DFT results

Task: estimate the DFT-PBE result for ScTiLa2O6 (space group P4/mmm).
Answer: V/N 13.0 Å3/atom